DFT results

57R-SiC (space group R3m) was studied in r2SCAN, where its ordinary index of refraction n_o (E ⊥ c) equals 2.562 and its n_c equals 2.599. Experimentally, SiC (moissanite, P63mc) has a refractive index of 2.654 (single crystal, at 755 nm, along c). Experimentally, SiC (phase not stated) has a refractive index of 2.68 (at 496 nm, in the basal plane).